Simulation summary

formula, system, method, remark, in-plane IR intensity per cell (x + y) [km/mol]
otherwise hydrogen-terminated Si(110) surface, "band of the umbrella of SiH3 bonded to Ge (one mode per cell) at the reacting site before the step SiH3* → SiH* + H2(g) (at two bonded surface atoms (Ge-SiH3 and Ge-H)), slab model with a cell area of 1.3 nm²", DFT-PBEsol, "not checked against measurements; rough, from few k-points", 170